Simulation summary

Within PBEsol, Hf₀.₅Zr₀.₅O₂ in the antipolar Pbca phase with La substituting on 6.25% of cation sites and O-site vacancies on 1.56% (compensating) plus 1.56% (uncompensated) of O sites (stress-free, one quasi-random Hf15Zr15La2O62 cell) (remark: not checked against measurements) is found to have an energy relative to the polar Pca21 phase of -7.3 meV per formula unit.
non-polar orthorhombic (Pbcn) HfO2 with Al on 6.25% of the cation sites and V on 6.25% of the cation sites (stress-free, one quasi-random Hf28Al2V2O64 cell) was studied in r2SCAN (remark: not checked against measurements), where its energy relative to the polar Pca21 phase equals -25.9 meV per formula unit.
monoclinic (P21/c) Hf0.75Zr0.25O2 with Sc on 12.5% of the cation sites and compensating vacancies on 3.12% of the O sites (stress-free, one quasi-random Hf21Zr7Sc4O62 cell) was studied in LDA (remark: not checked against measurements), where its energy relative to the polar Pca21 phase equals -38.7 meV per formula unit.
Y+V co-substituted Hf₀.₅Zr₀.₅O₂ with the tetragonal P42/nmc structure (cation-site fractions: 9.38% Y, 9.38% V) (stress-free, one quasi-random Hf13Zr13Y3V3O64 cell) was studied in PBEsol (remark: the same calculation in r2SCAN+rVV10 missed its lab check; the polar phase is strongly distorted), where its energy relative to the polar Pca21 phase equals -25.2 meV per formula unit.
Within HSE06 on r²SCAN+rVV10 geometries, non-polar orthorhombic (Pbcn) HfO2 with S on 1.56% of the anion sites (stress-free, Hf32O63S cell) (remark: not checked against measurements) is found to have an energy relative to the polar Pca21 phase of -21.1 meV per formula unit.
Within LDA, monoclinic (P21/c) Hf0.5Zr0.5O2 with Ta on 12.5% of the cation sites and N on 6.25% of the anion sites (stress-free, one quasi-random Hf14Zr14Ta4O60N4 cell) (remark: not checked against measurements) is found to have an energy relative to the polar Pca21 phase of -57.4 meV per formula unit.
Within LDA, t-HfO₂:Tm (P42/nmc) with 12.5% Tm on the cation sublattice and 3.12% charge-compensating V_O on the O sublattice (stress-free, one quasi-random Hf28Tm4O62 cell) (remark: the same calculation in r2SCAN+rVV10 missed its lab check; the tetragonal cell is distorted, and is tetragonal only on average) is found to have an energy relative to the polar Pca21 phase of -22.1 meV per formula unit.
Within LDA, monoclinic P21/c HfO₂ co-doped with Sr (6.25%) and W (6.25%) on the cation sublattice (stress-free, one quasi-random Hf28Sr2W2O64 cell) (remark: not checked against measurements) is found to have an energy relative to the polar Pca21 phase of -29.5 meV per formula unit.
non-polar orthorhombic (Pbcn) HfO2 with N on 1.56% of the anion sites and H on 1.56% of the anion sites (stress-free, Hf32O62NH cell) was studied in HSE06 on r²SCAN+rVV10 geometries (remark: not checked against measurements), where its energy relative to the polar Pca21 phase equals 11.6 meV per formula unit.
monoclinic (P21/c) Hf0.5Zr0.5O2 with Y on 12.5% of the cation sites and Mo on 6.25% of the cation sites (stress-free, one quasi-random Hf13Zr13Y4Mo2O64 cell) was studied in r²SCAN+rVV10 (remark: not checked against measurements), where its energy relative to the polar Pca21 phase equals -23.0 meV per formula unit.
t-Hf₀.₅Zr₀.₅O₂:Ag (P42/nmc) with 6.25% Ag on the cation sublattice and 4.69% charge-compensating V_O on the O sublattice (stress-free, one quasi-random Hf15Zr15Ag2O61 cell) was studied in HSE06 on r²SCAN+rVV10 geometries (remark: the same calculation in r2SCAN+rVV10 missed its lab check; the tetragonal cell is distorted, and is tetragonal only on average), where its energy relative to the polar Pca21 phase equals -21.9 meV per formula unit.
Ba+Nb co-substituted HfO₂ with the tetragonal P42/nmc structure (cation-site fractions: 3.12% Ba, 6.25% Nb) (stress-free, one quasi-random Hf29Nb2BaO64 cell) was studied in PBEsol (remark: the same calculation in r2SCAN+rVV10 missed its lab check; the tetragonal cell is distorted, and is tetragonal only on average), where its energy relative to the polar Pca21 phase equals 39.3 meV per formula unit.
Within r²SCAN+rVV10, monoclinic P21/c Hf₀.₅Zr₀.₅O₂ co-doped with Zn (3.12%) and W (3.12%) on the cation sublattice (stress-free, one quasi-random Hf15Zr15ZnWO64 cell) (remark: not checked against measurements) is found to have an energy relative to the polar Pca21 phase of -35.1 meV per formula unit.
Within PBEsol, non-polar orthorhombic (Pbcn) HfO2 with Si on 3.12% of the cation sites and Ti on 3.12% of the cation sites (stress-free, one quasi-random Hf30SiTiO64 cell) (remark: not checked against measurements) is found to have an energy relative to the polar Pca21 phase of 32.3 meV per formula unit.
orthorhombic antipolar ZrO₂ (space group No. 61, Pbca) containing terbium on 12.5% of its cation sites and charge-balancing oxygen vacancies on 3.12% of its O sites (stress-free, one quasi-random Zr28Tb4O62 cell) was studied in r2SCAN (remark: not checked against measurements; a more distorted form of the stress-free polar phase is lower), where its energy relative to the polar Pca21 phase equals -13.2 meV per formula unit.
Within PBEsol, orthorhombic antipolar Hf₀.₂₅Zr₀.₇₅O₂ (space group No. 61, Pbca) containing strontium on 3.12% of its cation sites and charge-balancing oxygen vacancies on 1.56% of its O sites (stress-free, one quasi-random Zr24Hf7SrO63 cell) (remark: not checked against measurements) is found to have an energy relative to the polar Pca21 phase of -11.9 meV per formula unit.